First-principles data

Compound, Space group, System, Method, Remark, Surface energy per unit area [J m-2]
IrCu₃, R-3m, "(11-20) facet, 3.9-Å-thick slab", LDA, doubtful: it includes the strain energy of another functional's geometry, 2.88
ZrMoSi, Pnma, "(010) facet, 7.0-Å-thick slab", vdW-DF-C09, doubtful: it includes the strain energy of another functional's geometry, 2.96
Ti₆C₂O, P4₂/mnm, "(001) facet, 18.3-Å-thick slab", r2SCAN+D3(BJ)-ATM, -, 3.56
LaPdZnGa₂, I-4m2, "(100) facet, 8.7-Å-thick slab", r2SCAN, -, 1.19
TiSiSb, P4/nmm, "(100) facet, 9.0-Å-thick slab", SOGGA, doubtful: it includes the strain energy of another functional's geometry, 1.78
Ga₂Sn₂Bi, P4/mbm, "(100) facet, 12.8-Å-thick slab", PBEsol, -, 0.40
TiRhSi, Pnma, "(100) facet, 12.4-Å-thick slab", r2SCAN+SOC, doubtful: it includes the strain energy of another functional's geometry, 2.52
CrRu₃, Imm2, "(100) facet, 8.0-Å-thick slab", r2SCAN, "doubtful: a missing or small moment may come from starting with too little spin, or none", 3.21
In2AlSb3, Cm, "(010) surface, 8.6 Å film", PET-OMat-S (machine-learned potential), -, 0.30
RuNbO₄, P-42₁m, "(001) facet, 11.5-Å-thick slab", SCAN+rVV10, doubtful: it includes the strain energy of another functional's geometry, 2.19
Fr₂TeS₂, Cmc2₁, "(110) facet, 19.2-Å-thick slab", PET-MAD-S 1.6 (machine-learned potential), -, 0.23
Ga6P5Sb, Cm, "(010) surface, 17.6 Å film", mBEEF, doubtful: it includes the strain energy of another functional's geometry, 0.86